Compound	Space group	Theory	Median phonon energy weighted by contribution to the resistivity at 77 K [meV]
Sn₅Te₆	R3̄m	PBEsol + spin-orbit coupling	7.1
Y₂Pd₄P₃	I4̄m2	r²SCAN	5.4
neptunium	Pnma	PBEsol + spin-orbit coupling	12
Hf₃AlN	Cmcm	PBEsol + spin-orbit coupling	14
MnP-type PtGe	Pnma	PBEsol + spin-orbit coupling	9.4
Pd₅TlAs	P4/mmm	r²SCAN	11
zirconium disilicide	Pnma	r²SCAN	19
Zr₅Sn₃N	P6₃/mcm	r²SCAN	12
YNi₄As₂	P4₂/mnm	r²SCAN	16
CaZnSi	P6₃/mmc	r²SCAN	20
niobium monoxide	Pm3̄m	r²SCAN	20
Ta₆RhIr	Pm3̄	r²SCAN	15
tricopper silicide	Pmmn	r²SCAN	14
DyPd₂Ge₂	I4/mmm	r²SCAN	9.0
Ta₃W	Immm	PBEsol + spin-orbit coupling	15
YNiIn2	Cmcm	r²SCAN	12